ωB97M-V//ωB97X-D3(BJ) predicts that the gas-phase dissociative electron attachment e⁻ + VMe3 → VMe2 + CH3⁻ (remark: not checked against measurements) has a reaction threshold energy from thermochemistry at 0 K of 2.24 eV.
ωB97M-V//ωB97X-D3(BJ) predicts that the gas-phase negative-ion formation process FeH + e⁻ → H⁻ + Fe (remark: not checked against measurements) has a reaction threshold energy from thermochemistry at 0 K of 1.30 eV.
B2GP-PLYP-D3(BJ)//ωB97X-D3(BJ) predicts that ion-pair production in the gas phase (e + Pd(OH)2 → Pd(OH)⁺ + OH⁻ + e) (remark: not checked against measurements) has a reaction threshold energy from thermochemistry at 0 K of 9.86 eV.
PBE0-D3(BJ)//ωB97X-D3(BJ) predicts that the gas-phase dissociative electron attachment e⁻ + SiH3(NEtMe) → SiH2(NEtMe) + H⁻ (remark: not checked against measurements) has a reaction threshold energy from thermochemistry at 0 K of 2.98 eV.
PBE0-D3(BJ)//ωB97X-D3(BJ) gives the reaction Hf(SiCl3)Cl3(g) + e⁻ → HfCl3(g) + SiCl3⁺(g) + 2e⁻ (remark: not checked against measurements) a reaction threshold energy from thermochemistry at 0 K of 10.67 eV.
r2SCAN-D4//ωB97X-D3(BJ) predicts that dissociative electron attachment to gas-phase NHBr yielding H⁻ and NBr (remark: not checked against measurements) has a reaction threshold energy from thermochemistry at 0 K of 2.62 eV.
r2SCAN-D4//ωB97X-D3(BJ) gives the gas-phase dissociative electron attachment e⁻ + TiF3(OH) → TiF3 + OH⁻ (remark: not checked against measurements) a reaction threshold energy from thermochemistry at 0 K of 3.15 eV.
r2SCAN-D4//ωB97X-D3(BJ) predicts that O atom elimination from CrO2Br2 upon gas-phase electron capture to leave the CrOBr2⁻ anion (remark: not checked against measurements; the double hybrid and the other functionals disagree) has a reaction threshold energy from thermochemistry at 0 K of 2.04 eV.
ωB97M-V//ωB97X-D3(BJ) predicts that the gas-phase ion-pair formation e⁻ + AlF2(NH2) → AlF(NH2)⁺ + F⁻ + e⁻ (remark: not checked against measurements) has a reaction threshold energy from thermochemistry at 0 K of 10.95 eV.
CCSD(T)//ωB97X-D3(BJ) predicts that the gas-phase dissociative electron attachment e⁻ + SnH2(NMe2) → SnH(NMe2)⁻ + H (remark: not checked against measurements) has a reaction threshold energy from thermochemistry at 0 K of 0.83 eV.
CCSD(T)//ωB97X-D3(BJ) gives the gas-phase ion-pair formation e⁻ + BHMe2 → BHMe⁺ + CH3⁻ + e⁻ (remark: not checked against measurements) a reaction threshold energy from thermochemistry at 0 K of 11.35 eV.
PBE0-D3(BJ)//ωB97X-D3(BJ) gives the gas-phase dissociative electron attachment e⁻ + ZnMe(NiPr2) → Zn(NiPr2) + CH3⁻ (remark: not checked against measurements) a reaction threshold energy from thermochemistry at 0 K of 3.26 eV.
PBE0-D3(BJ)//ωB97X-D3(BJ) gives the gas-phase ion-pair dissociation e⁻ + ZnHI → ZnI⁺ + H⁻ + e⁻ (remark: not checked against measurements) a reaction threshold energy from thermochemistry at 0 K of 10.86 eV.
CCSD(T)//ωB97X-D3(BJ) gives the gas-phase dissociative electron attachment e⁻ + InMe2(OSiH3) → InMe(OSiH3) + CH3⁻ (remark: not checked against measurements) a reaction threshold energy from thermochemistry at 0 K of 2.60 eV.
B2GP-PLYP-D3(BJ)//ωB97X-D3(BJ) gives the gas-phase dissociative electron attachment e⁻ + Y(MeCp)3 → Y(MeCp)2 + MeCp⁻ (remark: not checked against measurements) a reaction threshold energy from thermochemistry at 0 K of 2.54 eV.
CCSD(T)//ωB97X-D3(BJ) gives the gas-phase dissociative electron attachment e⁻ + SeMe(vinyl) → Se(vinyl)⁻ + CH3 (remark: not checked against measurements) a reaction threshold energy from thermochemistry at 0 K of 0.52 eV.
ωB97M-V//ωB97X-D3(BJ) gives the gas-phase dissociative electron attachment e⁻ + Rh(CO)(CNMe) → Rh(CNMe)⁻ + CO (CNMe: methyl isocyanide) (remark: not checked against measurements; unsure, as CCSD(T) disagrees) a reaction threshold energy from thermochemistry at 0 K of 1.31 eV.
CCSD(T)//ωB97X-D3(BJ) gives the gas-phase dissociative electron attachment e⁻ + MgH2 → MgH⁻ + H (remark: not checked against measurements) a reaction threshold energy from thermochemistry at 0 K of 2.12 eV.
CCSD(T)//ωB97X-D3(BJ) gives the gas-phase dissociative ionization e⁻ + SnH2(NMe3) → SnH(NMe3) + H⁺ + 2 e⁻ (remark: not checked against measurements) a reaction threshold energy from thermochemistry at 0 K of 16.38 eV.
B2GP-PLYP-D3(BJ)//ωB97X-D3(BJ) gives the gas-phase dissociative electron attachment e⁻ + Hf(CH2Ph)Cl3 → HfCl3 + CH2Ph⁻ (remark: not checked against measurements) a reaction threshold energy from thermochemistry at 0 K of 2.30 eV.
B2GP-PLYP-D3(BJ)//ωB97X-D3(BJ) gives the gas-phase ion-pair formation e⁻ + ZnMe(hmds) → ZnMe⁺ + hmds⁻ + e⁻ (hmds: bis(trimethylsilyl)amido) (remark: not checked against measurements) a reaction threshold energy from thermochemistry at 0 K of 8.79 eV.
PBE0-D3(BJ)//ωB97X-D3(BJ) gives the gas-phase ion-pair formation e⁻ + VMe2 → VMe⁺ + CH3⁻ + e⁻ (remark: not checked against measurements; a structure keeps a stray imaginary mode) a reaction threshold energy from thermochemistry at 0 K of 9.25 eV.
PBE0-D3(BJ)//ωB97X-D3(BJ) predicts that the gas-phase ion-pair dissociation e⁻ + NFCl2 → NFCl⁺ + Cl⁻ + e⁻ (remark: not checked against measurements) has a reaction threshold energy from thermochemistry at 0 K of 8.69 eV.
CCSD(T)//ωB97X-D3(BJ) gives the gas-phase dissociative ionization e⁻ + GaH2(OMe) → GaH2 + OCH3⁺ (rearranged) + 2 e⁻ (remark: not checked against measurements) a reaction threshold energy from thermochemistry at 0 K of 11.27 eV.
ωB97M-V//ωB97X-D3(BJ) predicts that the gas-phase dissociative ionization e⁻ + ZrCp(OH) → Zr(OH) + Cp⁺ + 2 e⁻ (remark: not checked against measurements) has a reaction threshold energy from thermochemistry at 0 K of 12.79 eV.
ωB97M-V//ωB97X-D3(BJ) predicts that Br atom elimination from CFClBr upon gas-phase electron capture to leave the CFCl⁻ anion (remark: not checked against measurements) has a reaction threshold energy from thermochemistry at 0 K of 0.74 eV.
r2SCAN-D4//ωB97X-D3(BJ) gives I⁺ fragment ion production via e⁻ + GeFI2 → GeFI + I⁺ + 2e⁻ in the gas phase (remark: not checked against measurements) a reaction threshold energy from thermochemistry at 0 K of 11.44 eV.
B2GP-PLYP-D3(BJ)//ωB97X-D3(BJ) gives dissociative electron capture by C2H5 in the gas phase giving CH3 + CH2⁻ (parent molecule: ethyl radical) (remark: not checked against measurements) a reaction threshold energy from thermochemistry at 0 K of 3.63 eV.
r2SCAN-D4//ωB97X-D3(BJ) gives dissociative electron ionisation of an isolated RuBr2(CO) molecule into RuBr2⁺, neutral CO and 2 outgoing electrons (remark: not checked against measurements; a ground state's spin is unsure) a reaction threshold energy from thermochemistry at 0 K of 10.83 eV.
r2SCAN-D4//ωB97X-D3(BJ) predicts that the gas-phase ion-pair formation e⁻ + Ni(CO)3(NMe3) → Ni(CO)3⁻ + NMe3⁺ + e⁻ (remark: not checked against measurements) has a reaction threshold energy from thermochemistry at 0 K of 6.94 eV.
PBE0-D3(BJ)//ωB97X-D3(BJ) predicts that the gas-phase dissociative ionization e⁻ + SiCl2(OEt) → SiCl2 + OEt⁺ (rearranged) + 2 e⁻ (remark: not checked against measurements) has a reaction threshold energy from thermochemistry at 0 K of 9.40 eV.
r2SCAN-D4//ωB97X-D3(BJ) predicts that the gas-phase dissociative electron attachment e⁻ + CF3C≡CF → C3F3⁻ + F (parent molecule: tetrafluoropropyne) (remark: not checked against measurements) has a reaction threshold energy from thermochemistry at 0 K of 2.77 eV.